DFT results

## quartz (SiO₂) (P3₁21, no. 152), (0001) facet, 5.5 Å thick film
DFT (LDA) results
remark: doubtful: it includes the strain energy of another functional's geometry
surface energy: 2.62 J/m²
experimental value: SiO2 (quartz, P3121): mean surface energy = 0.78 J/m² (powder)

## LiNbO3-type NiTiO₃
DFT-PBE results
remark: not the ground state; doubtful
largest spin moment on one atom: 1.516 μB
experimental value: NiTiO3 (ilmenite, R-3): ordered moment = 2.25 μB (for Ni)